Computed values

Compound  Space group  System  Functional  Remark  Result
hydroxylated α-cristobalite SiO2(101) (single silanols, 4.9 OH/nm²)  -  band of the bend of OH bonded to Si (one mode per cell) at the reacting site after the step O-H* + InMe3 → O-InMe2* + CH4, cell area 1.6 nm²  rev-vdW-DF2  such values missed their lab check in r2SCAN+rVV10; the product may have lower forms  harmonic wavenumber 1067 cm-1
Si(111):H with one H per top Si  -  etch step (*Si)3SiF + HF(g) + H2O(g) → (*Si)2SiF2 + *SiH + H2O(g) (HF breaking the Si-Si back bond, with H2O as the proton's relay), 1.15 nm² surface cell  transition-state theory on rev-vdW-DF2//r2SCAN+rVV10  r2SCAN+rVV10 missed its lab check on barriers; a lower path may exist; other bonds change too  log10 of the rate constant of crossing the barrier in s⁻¹ (from the adsorbed state, 25 °C) -17.5; log10 of the rate constant of crossing the barrier in s⁻¹ (from the adsorbed state, 250 °C) -5.3; log10 of the rate constant of crossing the barrier in s⁻¹ (from the adsorbed state, 600 °C) 1.3
the reaction CH2CH* → CH2* + CH* on Ni/Si-terminated NiSi(010) (axes b < a < c)  -  -  harmonic transition-state theory on RPBE//rev-vdW-DF2  the surface itself rearranges; the barrier may be too low, as DFT didn't follow the whole path  log10 of the forward rate constant in s⁻¹ (200 °C) -1.2; log10 of the forward rate constant in s⁻¹ (300 °C) 1.3; log10 of the forward rate constant in s⁻¹ (400 °C) 3.1; log10 of the backward rate constant in s⁻¹ (300 °C, per site at unit coverages) -1.6
CO2 adsorbed on O-precovered Ir(111) with 9.7 O atoms per nm²  -  surface cell area 1.03 nm²  rev-vdW-DF2  this method missed its lab check on clean surfaces; the search may have missed a lower arrangement of the layer  adsorption energy (negative if bound) -0.21 eV; change in adsorption energy from the clean surface (positive if weaker) -0.04 eV
one K atom on a free-standing trigonal-prismatic (1H) MoS2 monolayer missing two adjacent S atoms from its upper face  -  -  rev-vdW-DF2 on r2SCAN+rVV10 geometries  not checked against measurements  barrier to pass through the sheet from where it lands (from above) 9.18 eV; barrier to pass through the sheet from where it lands (from below) 8.95 eV
gas-phase dissociative ionization e⁻ + SiMe3(OCH2CF3) → SiMe2(OCH2CF3)⁺ (rearranged) + CH3 + 2 e⁻  -  -  ωB97M-V//ωB97X-D3(BJ)  not checked against measurements  thermochemical threshold energy at 0 K 9.87 eV
a-In–Ga–Zn–O with cation ratio In:Ga:Zn = 1:1:4  -  O atom (bonded to 1 Ga and 2 Zn at 1.82 to 1.89 Å), melt-quench model no. 4, without defects  r2SCAN meta-GGA  such values missed their lab check; a learned potential made the glass  quadrupole coupling C_Q of ¹⁷O 4.36 MHz; field-gradient asymmetry η 0.26
gas-phase reaction Ti(OiPr)4 + H2 → TiH(OiPr)3 + iPrOH  -  -  transition-state theory on PBE0-D3(BJ)  not checked against measurements; the saddle lies below the separated products  log10 of the rate per molecule in s⁻¹ under 100 Pa of the co-reactant (200 °C) -10.9; log10 of the rate per molecule in s⁻¹ under 100 Pa of the co-reactant (300 °C) -8.3; log10 of the rate per molecule in s⁻¹ under 100 Pa of the co-reactant (400 °C) -6.4
W(110) (clean surface)  -  reaction [C5H14NSi]* + Mo(NtBu)2(NMe2)2 → NMe2* + [C5H14NSi]Mo(NtBu)2(NMe2)* (Mo(NtBu)2(NMe2)2 = bis(tert-butylimido)bis(dimethylamido)molybdenum) at a full inhibitor layer of (dimethylamino)trimethylsilane (bound by SiMe3(NMe2) → SiC5H14N* + ½ H2; 2.0 per nm²), 1.48 nm² supercell, gas pressure 10 Pa  transition-state theory on r2SCAN+rVV10  not checked against measurements; with estimated vibrations  Arrhenius activation energy of the reaction from the adsorbed state (250 °C) 2.05 eV; log10 of the prefactor of the reaction from the adsorbed state in s⁻¹ (250 °C) 9.3; log10 of the rate constant of the reaction from the adsorbed state in s⁻¹ (250 °C) -10.5; log10 of the reverse rate constant in s⁻¹ (250 °C) -0.6; log10 of the forward rate per site in s⁻¹, ignoring the reverse reaction (250 °C) -20.5
the aqueous equilibrium [Ta(OH)4(H2O)2]⁺ ⇌ [TaO(OH)3(H2O)2] + H⁺  -  -  r2SCAN-D4/SMD//B3LYP-D4 with no outer waters and a literature proton hydration energy  the same calculation in ωB97M-V/SMD missed its lab check; the method's mean absolute error on like measurements is 4.0 log units  pKa at 25 °C 3.3
bare Pt(111) slab  -  surface Pt atom (bonded to 9 Pt, and to Ru of the adsorbate; 0.2 Å above the adsorbate-free surface's top heavy atom) beside the adsorbed product of the step RuCp2 → C10H9Ru* + H* (RuCp2 dissociates at a C-H bond of a ring), 0.94 nm⁻² coverage  PBEsol ΔSCF on r2SCAN+rVV10 geometries  its lab check passed, but had no case like this; the program warned about the relaxation's electronic state; the product may have lower forms  core-level Pt 4f7/2 binding energy (from the Fermi level, calibrated to one measured line) 70.84 eV; core-level Pt 4f7/2 binding-energy shift (relative to the substrate's own line) -0.23 eV
H-covered 4H-SiC(000-1) with bilayer steps, apart from the reacting sites  -  reaction AlCl3(g) → AlCl2* + Cl* (dissociative adsorption; AlCl2 goes to the Si atom and Cl to the C atom) at an atom of a step's edge and a top atom bonded to it (bare Si and bare C), 2.62 nm² surface cell  RPBE//r2SCAN+rVV10  not checked against measurements  adsorption energy before reaction (negative if bound) -2.16 eV; reaction energy (from the separated reactants to the product) -0.09 eV
a-In–Ga–Zn–O with cation ratio In:Ga:Zn = 5:1:3  -  O atom (bonded to 2 In and 1 Ga; 1.71 Å from the defect) at interstitial H (charge +1; as a hydroxyl; nearest metals Zn at 2.3 Å, Zn at 2.6 Å, In at 2.6 Å, In at 2.6 Å and Ga at 2.8 Å)  HSE06 on r2SCAN geometries  such values missed their lab check; a learned potential made the glass  quadrupole coupling C_Q of ¹⁷O 3.52 MHz
substrate-free GeO2 film (tetragonal rutile, P42/mnm) with (110) orientation and 4 layers of cations  -  +2% in-plane biaxial strain, unpassivated  PBEsol on r2SCAN+rVV10 geometries  not checked against measurements  surface energy (mean of both faces, relative to the equally strained crystal) 1.0 J/m²; energy relative to the bulk rutile (P42/mnm) phase without strain 321.2 meV per cation; energy of the equally strained crystal that it was cut from relative to the bulk rutile (P42/mnm) phase without strain 25.5 meV per cation; magnitude of the difference between its faces' vacuum levels 0.00 eV
H-transfer step from adsorbed CH2OH to the Ru(10-15) surface, CH2OH* → HCHO* + H*  -  -  harmonic transition-state theory on r2SCAN+rVV10//rev-vdW-DF2  the same calculation in rev-vdW-DF2 missed its lab check on barriers  log10 of the forward rate constant in s⁻¹ (200 °C) 8.0; log10 of the forward rate constant in s⁻¹ (300 °C) 8.8; log10 of the forward rate constant in s⁻¹ (400 °C) 9.5; log10 of the backward rate constant in s⁻¹ (300 °C, per site at unit coverages) 2.8
a shorted capacitor of polar (Pca21) Hf0.5Zr0.5O2 (001) between W(110) electrodes  -  8 cation planes thick, ordered alloy, bcc W strained to fit the film, abrupt single-domain model, polarization counted from cubic fluorite, with 1/2 O added and 1/2 H added for each outermost cation at its top interface  TASK on r2SCAN+rVV10 geometries  not checked against measurements  difference between the polarities in the two interfaces' mean electron barrier (polarized up minus down) -0.24 eV
gas-phase reaction TaCl4(OiPr) → TaCl3(OiPr) + Cl  -  -  a collision-limit estimate on ωB97M(2)//PBE0-D3(BJ)  not checked against measurements  log10 of an upper bound on the high-pressure rate constant in s⁻¹ (200 °C) -24.5; log10 of an upper bound on the high-pressure rate constant in s⁻¹ (300 °C) -17.1; log10 of an upper bound on the high-pressure rate constant in s⁻¹ (400 °C) -12.0
an extra Y atom in amorphous Ti37Al27C36  -  relaxed from the largest voids, mean over sites  r2SCAN meta-GGA  a learned potential made the glass  magnetic moment of Y (at the easiest hop's saddle) 0.0 μB; distance from Y to its nearest atom (at the easiest hop's saddle) 2.55 Å
the aqueous cleavage of the Si-N bond of Si(OH)2-NH in the ring Si(OH)2NH(SiH2NH)3 (a cluster model of silicon nitride) by HF with H3O⁺  -  3 further explicit waters, etchant at 1 mol/L, its parts already together, associative path  ωB97M-V/C-PCM//B3LYP-D4  this method missed its lab check  Gibbs energy of the reactant complex relative to the separated reactants (25 °C) 1.4 kJ/mol; Gibbs energy of the first transition state relative to the separated reactants (Si-F forms and H transfer, 25 °C) 24.8 kJ/mol; Gibbs energy of the intermediate relative to the separated reactants (adduct, 25 °C) -25.5 kJ/mol; Gibbs energy of the second transition state relative to the separated reactants (Si-N breaks, 25 °C) -14.4 kJ/mol; Gibbs energy of the product complex relative to the separated reactants (25 °C) -85.4 kJ/mol
pair of neutral K and Mn atoms in vacuum  -  lowest state identified, negative values mean the manganese end is negative  scalar-relativistic r2SCAN  -  dipole moment (0.5 Å apart) -2.59 D; dipole moment (0.6 Å apart) 2.45 D; dipole moment (0.7 Å apart) 3.15 D; dipole moment (0.8 Å apart) 2.28 D; dipole moment (0.9 Å apart) 1.44 D; dipole moment (1 Å apart) 1.33 D
O vacancy in the vicinity of the a-InGaZn4O7/a-Al2O3 interface  -  6.7 Å into the amorphous InGaZn4O7 from interface 2, total charge 0, reaction: the O vacancy + H2 → 2 H on its cations  r2SCAN + harmonic transition-state theory  one path at one site in one model; the products have a lower arrangement; only H's modes are counted; no tunnelling; not checked against measurements  kinetic isotope effect on the reverse rate, hydrogen over deuterium (at 125 °C) 2.2; kinetic isotope effect on the reverse rate, hydrogen over deuterium (at 400 °C) 1.7
Li2AuSn2  I4_1/amd  crystal structure from r2SCAN  LAK + Boltzmann transport with a constant mean free path  the same calculation in r2SCAN missed its lab check  apparent carrier density from the size of the mean Hall coefficient at 295 K 1.02 ×10²² cm⁻³; Hall mobility at 295 K per nm of mean free path 3.22 cm²/(V s)
the gas-phase dissociative ionization e⁻ + MoOBr3 → MoBr3⁺ + O + 2 e⁻  -  -  ωB97M-V//ωB97X-D3(BJ)  not checked against measurements  thermochemical threshold energy at 0 K 14.69 eV
TaN  P-62m  r2SCAN structure  HSE06 + Boltzmann transport with a constant mean free path  not checked against measurements  transverse orbital magnetoresistance Δρ/ρ (averaged over three axes, with field times mean free path at 100 T nm) 0.33 %; transverse orbital magnetoresistance Δρ/ρ (averaged over three axes, with field times mean free path at 1000 T nm) 23 %; longitudinal orbital magnetoresistance Δρ/ρ (averaged over three axes, with field times mean free path at 100 T nm) 0.025 %; longitudinal orbital magnetoresistance Δρ/ρ (averaged over three axes, with field times mean free path at 1000 T nm) 1.1 %